First-principles data

1. one Sc atom on a perfect, vacancy-free 1H-WS2 ML sheet (freestanding), adatom at its adsorption site, supercell with 81 sheet atoms: r2SCAN+rVV10 HOMO energy relative to the vacuum level on the atom's side -3.80 eV, ε_LUMO relative to E_vac on the atom's side -3.60 eV
2. Na adatom on freestanding pristine 1H-MoS2 monolayer, biaxially stretched by 4%, adatom at its adsorption site, supercell with 81 sheet atoms: HSE06+rVV10 on r2SCAN+rVV10 geometries (remark: the spin state depends on the k-mesh) HOMO energy relative to the vacuum level on the atom's side -4.55 eV, ε_LUMO relative to E_vac on the atom's side -4.23 eV
3. one Au atom on free-standing monolayer h-BN with a four-atom hole (one N and its three neighbours) whose 6 rim atoms each carry one H, where it lands, in a periodic sheet of 74 atoms: r2SCAN+rVV10 HOMO energy relative to the vacuum level on the atom's side -5.59 eV, ε_LUMO relative to E_vac on the atom's side -4.22 eV
4. one Sn atom on free-standing monolayer 1H-WSe2 with a vacancy of one W and three of its Se neighbours (cut from the upper face), where it lands from above, in a periodic sheet of 77 atoms: HSE06+rVV10 on r2SCAN+rVV10 geometries HOMO energy relative to the vacuum level on the atom's side -5.16 eV, ε_LUMO relative to E_vac on the atom's side -4.40 eV
5. one Sn atom on free-standing pristine monolayer 1T-PtSe2, where it lands, in a periodic sheet of 48 atoms: r2SCAN+rVV10 HOMO energy relative to the vacuum level on the atom's side -4.83 eV, ε_LUMO relative to E_vac on the atom's side -4.33 eV
6. one Cd atom on free-standing pristine monolayer 1H-WSe2, where it lands, in a periodic sheet of 81 atoms: r2SCAN+rVV10 HOMO energy relative to the vacuum level on the atom's side -5.38 eV, ε_LUMO relative to E_vac on the atom's side -3.68 eV
7. one Nb atom on free-standing monolayer h-BN with a single N vacancy, where it lands from above, in a periodic sheet of 71 atoms: HSE06+rVV10 on r2SCAN+rVV10 geometries HOMO energy relative to the vacuum level on the atom's side -4.21 eV, ε_LUMO relative to E_vac on the atom's side -2.57 eV
8. one lithium atom on an unsupported, defect-free monolayer of 1T-ZrS2, adatom at its adsorption site, supercell with 48 sheet atoms: HSE06+rVV10 on r2SCAN+rVV10 geometries (remark: the spin state depends on the k-mesh) HOMO energy relative to the vacuum level on the atom's side -4.94 eV, ε_LUMO relative to E_vac on the atom's side -4.69 eV
9. Zn/1H-MoSe2 monolayer with one upper-face Se monovacancy (one Zn atom, no substrate), binding site reached from above, in-plane periodic sheet, 80 atoms per cell excluding the adatom: HSE06+rVV10 on r2SCAN+rVV10 geometries HOMO energy relative to the vacuum level on the atom's side -5.59 eV, ε_LUMO relative to E_vac on the atom's side -4.20 eV
10. one Mo atom on free-standing monolayer 1H-MoSe2 with one Se vacancy in the upper face, where it lands from above, in a periodic sheet of 80 atoms: HSE06+rVV10 on r2SCAN+rVV10 geometries HOMO energy relative to the vacuum level on the atom's side -5.49 eV, ε_LUMO relative to E_vac on the atom's side -4.11 eV
11. one Pt atom on free-standing monolayer 1H-WSe2 with a vacancy of one W and three of its Se neighbours (cut from the upper face), where it lands from above, in a periodic sheet of 77 atoms: HSE06+rVV10 on r2SCAN+rVV10 geometries HOMO energy relative to the vacuum level on the atom's side -5.52 eV, ε_LUMO relative to E_vac on the atom's side -4.72 eV
12. one Ru atom on a free-standing GaS monolayer missing one S atom from its upper face, binding site reached from above, in-plane periodic sheet, 63 atoms per cell excluding the adatom: HSE06+rVV10 on r2SCAN+rVV10 geometries HOMO energy relative to the vacuum level on the atom's side -6.33 eV, ε_LUMO relative to E_vac on the atom's side -3.96 eV
13. single Ir atom on freestanding pristine hexagonal bilayer SiO2, adatom at its adsorption site, supercell with 84 sheet atoms: HSE06+rVV10 on r2SCAN+rVV10 geometries HOMO energy relative to the vacuum level on the atom's side -5.50 eV, ε_LUMO relative to E_vac on the atom's side -3.38 eV
14. free-standing monolayer 1H-MoSe2 with O in place of one Se of the upper face, 81-atom periodic supercell: r2SCAN+rVV10 highest filled level relative to the vacuum (upper face) -5.63 eV, lowest empty level relative to the vacuum (upper face) -4.09 eV
15. one Ti atom on free-standing monolayer h-BN with a single B vacancy, at 2% biaxial tension, adatom at its adsorption site, supercell with 71 sheet atoms: HSE06+rVV10 on r2SCAN+rVV10 geometries HOMO energy relative to the vacuum level on the atom's side -4.42 eV, ε_LUMO relative to E_vac on the atom's side -1.58 eV
16. one Zr atom on free-standing monolayer h-BN with a single B vacancy, where it lands, in a periodic sheet of 71 atoms: r2SCAN+rVV10 HOMO energy relative to the vacuum level on the atom's side -3.33 eV, ε_LUMO relative to E_vac on the atom's side -2.21 eV